Calculated properties

6-atom Al nucleus on H-terminated Si(111) (1 H per top Si), lowest heaped or upright form
functional: r²SCAN+rVV10
remark: the heaped form may be barely stable, or a saddle
shortest Al-Al distance in the cluster: 2.51 Å
shortest bond length to surface H: 1.75 Å
Σm_Hirshfeld over the cluster atoms (spin only): 0.0 μ_B
adhesion energy relative to the free cluster frozen in its supported geometry (positive = bound): 1.03 eV

Al_5 cluster on α-cristobalite SiO2(101) with 4.9 single silanols per nm², lowest heaped or upright form
functional: r²SCAN+rVV10
shortest Al-Al distance in the cluster: 2.45 Å
shortest bond length to surface O: 1.92 Å
net Bader charge of the cluster: 0.28 e
Σm_Hirshfeld over the cluster atoms (spin only): 0.9 μ_B
adhesion energy relative to the free cluster frozen in its supported geometry (positive = bound): 1.41 eV